[DFT-PBEsol] WMoC in R3m: formation energy = -0.09 eV atom⁻¹
[DFT-PBEsol] AlTaO4 in P2/c: formation energy = -2.99 eV atom⁻¹
[WC] PdMoTe4 in #164 (remark: doubtful: it includes the strain energy of another functional's geometry): formation energy = -0.09 eV atom⁻¹
[PBE+D2] AlB5P6 in #38 (remark: doubtful: it includes the strain energy of another functional's geometry): formation energy = 0.16 eV atom⁻¹
[DFT-PBEsol] Heusler MnNi2Si: formation energy = -0.37 eV atom⁻¹
[MACE-MPA-0 (machine-learned potential)] HfCoGe2Si2 in #160: formation energy = -0.30 eV atom⁻¹
[DFT-r2SCAN] KSr2AsCl2 in #187: formation energy = -1.94 eV atom⁻¹
[DFT-PBE] ordered Sn0.5Ge0.5S0.5Se0.5 in #160: formation energy = -0.31 eV atom⁻¹
[DFT-PBEsol] ZrNbSi2 in #6: formation energy = -0.82 eV atom⁻¹
[DFT-PBEsol] tin(II) oxide (SnO), 2D sheet (remark: doubtful: it includes the strain energy of another functional's geometry): formation energy = -1.25 eV atom⁻¹
[r2SCAN+rVV10] α-HFeO2, ferromagnetically ordered (remark: doubtful: it includes the strain energy of another functional's geometry): formation energy = -1.43 eV atom⁻¹; vs measured: HFeO2 (goethite (α), Pnma): formation enthalpy = -559.3 kJ/mol (298 K)
[DFT-r2SCAN] Nb4C3Si in #194: formation energy = -0.66 eV atom⁻¹